First-principles data

Si0.5Ge0.5(100) p(2×2), clean, with buckled (asymmetric) dimers, etch step (*Ge)(*GeCl)(*Si)SiCl → (*Ge)(*Si)SiCl2 + *Ge (Cl moving from its neighbour; once the site has reacted with 1 Cl2), simulation box with 1.22 nm² in-plane area by r²SCAN+rVV10 (remark: one random arrangement of the alloy) → Si-Cl distance at the transition state (a bond that the reaction forms) 2.45 Å, Ge-Cl distance at the transition state (a bond that the reaction breaks) 2.44 Å